DFT results

We ran HSE06 ΔSCF on a Zn atom (bonded to 3 O at 1.82 to 1.93 Å; 3.4 Å from the defect's centre; 1.6 Å into the amorphous In3GaZn2O8 from the interface) at an O vacancy with 2 Al in place of 2 Hf beside it (charge 0; 1.1 Å into the amorphous HfO2 from the interface) in a stack of bilayer of a-HfO$_2$ on top of a-In$_3$GaZn$_2$O$_8$ (remark: atoms' shifts narrowly missed their lab check; one small model of the interface; includes a wider rearrangement of the stack; atoms move off their sites) and found that its Zn 2p core-level shift with respect to the mean binding energy in the interior of a-In$_3$GaZn$_2$O$_8$ without the defect is 0.80 eV.

We ran r2SCAN ΔSCF on sulfur-site nitrogen in zinc-blende ZnS (charge -1, atom: Zn with 1 N at 1.95 Å and 3 S at 2.42 Å, 2.0 Å from the defect) (remark: such values missed their lab check, which had only other elements) and found that its ΔE$_B$(Zn 2p) relative to the perfect crystal is -0.87 eV, its initial-state term of ΔE$_B$(Zn 2p) (defective minus perfect crystal) is -0.94 eV and its screening contribution to the Zn 2p binding-energy shift with respect to the pristine crystal is 0.07 eV.

When a Zn atom (neighbours O at 1.96, 1.96 and 1.97 Å; H at 1.62 Å; nearest metal Ga at 2.91 Å; 1.62 Å from the defect) at an O vacancy holding two H (charge 0; as two H on metals; the missing O was bonded to 1 In and 2 Zn; nearest metals Zn at 2.0 Å, In at 2.0 Å, Zn at 2.3 Å, In at 3.2 Å and Ga at 3.5 Å) in amorphous multicomponent oxide with In, Ga and Zn cations in a mole ratio of 3:1:2 is calculated with LAK ΔSCF on r2SCAN geometries (remark: not checked against measurements; a learned potential made the glass), the Zn 2p XPS binding energy shift vs. the mean over Zn atoms in the defect-free film is -0.04 eV.

We ran r2SCAN ΔSCF on a Zn atom (neighbours O at 1.94, 1.98 and 1.99 Å; H at 1.64 Å; nearest metal Zn at 2.80 Å; 1.64 Å from the defect) at an O vacancy holding one H (charge -1; as H on metal; the missing O was bonded to 1 In and 3 Zn; nearest metals Zn at 1.9 Å, Zn at 2.0 Å, Zn at 2.1 Å, In at 2.2 Å and Zn at 3.1 Å) in In-Zn-O in the amorphous phase (In:Zn at. ratio 1:3) (remark: not checked against measurements; a learned potential made the glass; it may ionize in a larger cell; metals trap two of the electrons, and in HSE06 such forms are almost never as stable as charge +1; without the cell's charged background, about 0.2 eV higher per unit of positive charge) and found that its Zn 2p XPS binding energy shift vs. the mean over Zn atoms in the defect-free film is 0.05 eV.

We ran PBEsol ΔSCF on HSE06 geometries on a Zn atom (bonded to 4 O at 1.91 to 2.17 Å; 2.3 Å from the defect's centre; 0.2 Å into the amorphous HfO2 from the interface) at interstitial H (charge +1; 1.0 Å into the amorphous InGaZnO4 from the interface) in a stack of bilayer of a-HfO$_2$ on top of a-InGaZnO$_4$ (remark: atoms' shifts narrowly missed their lab check; one small model of the interface; the band offset between the layers probably has the wrong sign) and found that its Zn 2p core-level shift with respect to the mean binding energy in the interior of a-InGaZnO$_4$ without the defect is -0.24 eV, its Zn 2p binding energy shift due to initial-state effects, relative to the line averaged over the interior of the amorphous InGaZnO$_4$ before the defect is introduced is -0.08 eV and its Zn 2p CLS, screening part (ref. mean line inside defect-free a-InGaZnO$_4$) is -0.16 eV.

When a Zn atom (bonded to 4 O at 1.84 to 2.14 Å; 3.5 Å from the defect's centre; 1.6 Å into the amorphous InGaZnO4 from the interface) at an O vacancy with added H (charge +1; 0.1 Å into the amorphous SiO2 from the interface) in a stack of SiO$_2$ on InGaZnO$_4$ (both amorphous, model 2) is calculated with HSE06 ΔSCF (remark: atoms' shifts narrowly missed their lab check; one small model of the interface; includes a wider rearrangement of the stack), the Zn 2p core-level shift with respect to the mean binding energy in the interior of a-InGaZnO$_4$ without the defect is 0.86 eV.

When a Zn atom (neighbours O at 1.93, 1.93, 2.06 and 2.15 Å; nearest metal Ga at 3.09 Å; 2.27 Å from the defect) at an O vacancy (charge +2; the missing O was bonded to 3 Ga and 1 Zn; nearest metals Zn at 2.3 Å, Ga at 2.4 Å, Ga at 2.5 Å, Ga at 2.6 Å and Ga at 3.2 Å) in amorphous Ga-Zn oxide (Ga:Zn = 5:1) is calculated with LAK ΔSCF on r2SCAN geometries (remark: not checked against measurements; a learned potential made the glass; includes a lasting rearrangement of the glass; without the cell's charged background, about 0.2 eV higher per unit of positive charge), the Zn 2p XPS binding energy shift vs. the mean over Zn atoms in the defect-free film is 0.59 eV.

We ran r2SCAN ΔSCF on a Zn atom (neighbours O at 1.92, 2.01 and 2.03 Å; H at 1.66 Å; nearest metal Zn at 2.94 Å; 1.66 Å from the defect) at interstitial H (charge -1; as H on metal; nearest metals Zn at 1.7 Å, Zn at 1.8 Å, Zn at 2.2 Å, Zn at 2.7 Å and Zn at 2.7 Å) in In-Zn-O in the amorphous phase (In:Zn at. ratio 1:5) (remark: not checked against measurements; a learned potential made the glass; usually not the lowest form at this charge; without the cell's charged background, about 0.2 eV higher per unit of positive charge) and found that its Zn 2p XPS binding energy shift vs. the mean over Zn atoms in the defect-free film is 0.04 eV.

We ran r2SCAN ΔSCF on a Zn atom (neighbours O at 1.86, 1.96, 1.97 and 2.11 Å; nearest metal Zn at 2.68 Å; 3.55 Å from the defect) at interstitial H (charge +1; as a hydroxyl; nearest metals Ga at 2.3 Å, In at 2.6 Å, Ga at 2.8 Å, Ga at 2.8 Å and Ga at 2.9 Å) in amorphous multicomponent oxide with In, Ga and Zn cations in a mole ratio of 1:2:1 (remark: not checked against measurements; a learned potential made the glass; without the cell's charged background, about 0.2 eV higher per unit of positive charge) and found that its Zn 2p XPS binding energy shift vs. the mean over Zn atoms in the defect-free film is 0.55 eV.

When a Zn atom (bonded to 4 O at 1.88 to 2.02 Å; 5.0 Å from the defect's centre; 6.9 Å into the amorphous InGaZn4O7 from the other interface) at N on O's site with added H (charge +6; 4.0 Å into the amorphous InGaZn4O7 from the interface) in a stack of bilayer of a-HfO$_2$ on top of a-InGaZn$_4$O$_7$ is calculated with r2SCAN ΔSCF on HSE06 geometries (remark: atoms' shifts narrowly missed their lab check; one small model of the interface; includes a wider rearrangement of the stack; an unsure alignment; atoms move off their sites), the Zn 2p core-level shift with respect to the mean binding energy in the interior of a-InGaZn$_4$O$_7$ without the defect is 0.04 eV.

When a Zn atom (with a share of the trapped electrons; neighbours O at 1.96, 2.07 and 2.16 Å; nearest metal Ga at 2.42 Å; 1.78 Å from the defect) at an O vacancy with one H 2.2 Å away (charge -1; as H on metal; the missing O was bonded to 1 In, 1 Ga and 2 Zn; the metals nearest to the vacant site are Ga at 1.7 Å, Zn at 1.8 Å, Zn at 2.3 Å, In at 2.4 Å and Zn at 2.9 Å) in a-InGaZnO$_4$ cooled at a rate of 3 × 10¹² K/s is calculated with r2SCAN ΔSCF (remark: not checked against measurements; a learned potential made the glass; metals trap two of the electrons, and in HSE06 such forms are almost never as stable as charge +1; without the cell's charged background, about 0.2 eV higher per unit of positive charge), the Zn 2p XPS binding energy shift vs. the mean over Zn atoms in the defect-free film is 0.00 eV.

When a Zn atom (with a share of the trapped electrons; neighbours O at 1.89, 2.05 and 2.07 Å; nearest metal In at 2.46 Å; 3.06 Å from the defect) at an O vacancy holding one H (charge -1; as H on metal; the missing O was bonded to 3 Zn; nearest metals Zn at 1.7 Å, Zn at 1.7 Å, Zn at 2.8 Å, Zn at 3.1 Å and In at 3.1 Å) in In-Zn-O in the amorphous phase (In:Zn at. ratio 1:2) is calculated with HSE06 ΔSCF on r2SCAN geometries (remark: not checked against measurements; a learned potential made the glass; it may ionize in a larger cell; metals trap two of the electrons, and in HSE06 such forms are almost never as stable as charge +1; includes a lasting rearrangement of the glass; without the cell's charged background, about 0.2 eV higher per unit of positive charge), the Zn 2p XPS binding energy shift vs. the mean over Zn atoms in the defect-free film is -0.47 eV.

We ran HSE06 ΔSCF on r2SCAN geometries on a vacancy of Se next to interstitial H in zinc-blende ZnSe (F-43m) (charge -1, atom: Zn with 1 Zn at 2.44 Å and 3 Se at 2.54 to 2.87 Å, 1.9 Å from the defect) (remark: such values missed their lab check, which had only other elements) and found that its ΔE$_B$(Zn 2p) relative to the perfect crystal is -0.87 eV.

When a Zn atom (neighbours O at 1.99, 2.02 and 2.06 Å; H at 1.61 Å; nearest metal Zn at 2.69 Å; 1.61 Å from the defect) at an O vacancy holding one H (charge -1; as H on metal; the missing O was bonded to 2 In and 2 Zn; nearest metals In at 1.4 Å, In at 2.3 Å, Zn at 2.4 Å, Zn at 3.1 Å and Zn at 3.1 Å) in amorphous multicomponent oxide with In, Ga and Zn cations in a mole ratio of 2:1:3 is calculated with LAK ΔSCF on r2SCAN geometries (remark: not checked against measurements; a learned potential made the glass; it may ionize in a larger cell; metals trap two of the electrons, and in HSE06 such forms are almost never as stable as charge +1; without the cell's charged background, about 0.2 eV higher per unit of positive charge), the Zn 2p XPS binding energy shift vs. the mean over Zn atoms in the defect-free film is 0.28 eV.

When a Zn atom (neighbours O at 1.94, 1.97, 2.05 and 2.49 Å; H at 1.73 Å; nearest metal Ga at 2.87 Å; 1.73 Å from the defect) at an O vacancy holding two H (charge 0; as two H on metals; the missing O was bonded to 2 In and 1 Ga; nearest metals In at 1.8 Å, Ga at 2.0 Å, In at 2.9 Å, Zn at 3.1 Å and In at 3.3 Å) in amorphous multicomponent oxide with In, Ga and Zn cations in a mole ratio of 3:1:1 is calculated with r2SCAN ΔSCF (remark: not checked against measurements; a learned potential made the glass; includes a lasting rearrangement of the glass), the Zn 2p XPS binding energy shift vs. the mean over Zn atoms in the defect-free film is 0.05 eV.